monoclinic Ge2 Si2 Sn1 (space group #8) / MACE-MPA-0 (machine-learned potential) / volume 24.0 A^3/atom
orthorhombic Ga1 In1 S2 (space group #31) / DFT-PBE / directional harmonic mean hole mass ⟨1/m_h*⟩⁻¹ 0.507 mₑ
rhombohedral Al2 N1 P1 (space group #160), neutral P(Al) (4-fold site), 28-atom supercell, elemental reference states / PET-OMat-S (machine-learned potential) / energy of formation 1.58 eV
orthorhombic Al3 As2 Sb1 (0 1 0) (space group #44), film thickness 12.5 Å / PW91 / calculated band gap 0.63 eV